Simulation summary

SnPb3Zr5 in P63/mcm, #193, DFT-r2SCAN optimised crystal structure / HSE / Fermi velocity averaged over the Fermi surface: 4.58 ×10⁵ m/s
Ga7Co2Mg3 in C2/c, #15, r²SCAN geometry, a < c < b setting / GGA-PBEsol / Fermi velocity averaged over the Fermi surface: 4.32 ×10⁵ m/s
Cu3Au-type SnNi3, DFT-r2SCAN optimised crystal structure / r²SCAN / Fermi velocity averaged over the Fermi surface: 1.86 ×10⁵ m/s
HgSr in Pm-3m, #221, DFT-r2SCAN optimised crystal structure / r2SCAN with spin–orbit coupling / Fermi velocity averaged over the Fermi surface: 7.44 ×10⁵ m/s
LaNi2In in Pmma, r2SCAN structure, axes b < a < c / r2SCAN with spin–orbit coupling / Fermi velocity averaged over the Fermi surface: 4.51 ×10⁵ m/s
Ga4Ti2Zr in I4/mmm, #139, DFT-r2SCAN optimised crystal structure / HSE / Fermi velocity averaged over the Fermi surface: 5.34 ×10⁵ m/s
AgCa in Cmcm, #63, r²SCAN geometry, a < c < b setting / LAK / Fermi velocity averaged over the Fermi surface: 7.23 ×10⁵ m/s
YGe3 in Cmcm, #63, after r2SCAN structural relaxation, unit cell with c < a < b / HSE / Fermi velocity averaged over the Fermi surface: 10.0 ×10⁵ m/s
Pd3Sr2P3 in Immm, #71, crystal structure from r²SCAN, cell edges a, b, c in order of increasing length / GGA-PBEsol / Fermi velocity averaged over the Fermi surface: 5.12 ×10⁵ m/s
C15 CaPd2 in Fd-3m, r2SCAN structure / r²SCAN / Fermi velocity averaged over the Fermi surface: 4.73 ×10⁵ m/s
VHfP in Pnma, #62, structure optimized with r2SCAN, axes chosen so that c > a > b / HSE / Fermi velocity averaged over the Fermi surface: 4.59 ×10⁵ m/s
L10 silver antimony telluride, DFT-r2SCAN optimised crystal structure / HSE (remark: without dispersion, so weakly bound layers or chains may lie too far apart; the lattice has imaginary phonons at 295 K in one or more functionals) / Fermi velocity averaged over the Fermi surface: 8.26 ×10⁵ m/s